Hf<sub>3</sub>Co<sub>2</sub>CuAu<sub>2</sub> in Ama2 was studied in DFT-PBEsol, where its ΔE<sub>f</sub> equals -0.4 eV per atom.
Within DFT-HSE06, bismuth replacing ruthenium in 4H-BaRuO<sub>3</sub> (sublattice concentration 1/8) is found to have a substitution energy of 1.1 eV.
PtSSe in R-3m was studied in r2SCAN+rVV10 (remark: doubtful: it includes the strain energy of another functional's geometry), where its ΔE<sub>f</sub> equals -0.5 eV per atom.
Within DFT-HSE06, In substituting for Ge (next to 2 Ge and 2 Si) in GeSi2 in Fmmm (1 in 12) (remark: doubtful) is found to have a substitution energy of 1.2 eV.
A freestanding sheet of Bi<sub>5</sub>SbSe<sub>3</sub>Te<sub>6</sub> in Cm (2-layer) was studied in r2SCAN+D3(BJ), where its cleavage energy equals 0.3 J/m^2.
Within PET-OMat-S+D3(BJ) (machine-learned potential), a freestanding sheet of ordered Cd<sub>0.5</sub>Hg<sub>0.5</sub>Te in P2<sub>1</sub>/c (3-layer) is found to have a cleavage energy of 0.4 J/m^2.
Ta<sub>3</sub>Mo(100) surface in Pmma (9.2 Å thick) was studied in DFT-r2SCAN, where its average nearest-neighbour interatomic distance equals 2.743 Å, its film thickness t from the outermost nuclear positions equals 6.908 Å and its shortest nearest-neighbor distance equals 2.709 Å.
Fe<sub>2</sub>Rh<sub>6</sub>B(111) surface in Fm-3m (4.5 Å thick) was studied in DFT-PBEsol, where its E<sub>surf</sub> equals 2.3 J/m^2.
Within SOGGA, a neutral cobalt-on-lanthanum antisite defect in LaCo in P6<sub>3</sub>/mmc (32-atom host supercell) (remark: doubtful: the cell, or its vacuum, may be too small for this result) is found to have a net spin magnetization integrated over the cell of 8.525 μB.
Within DFT-PBEsol, Ta<sub>4</sub>AlSi(100) surface in I422 (9.3 Å thick) is found to have a work function Φ of 3.9 eV.
CdSe(100) surface in Pmmn (10.8 Å thick) was studied in DFT-r2SCAN, where its CBM depth below vacuum equals 4.3 eV. In experiments on CdSe (hexagonal, P63mc), the electron affinity is 4.95 eV.
Within DFT-HSE06, the (100) surface of HfNiGe2 in P4/nmm (9.5 Å film) (remark: doubtful: it includes the strain energy of another functional's geometry) is found to have an E<sub>surf</sub> of 1.8 J/m^2.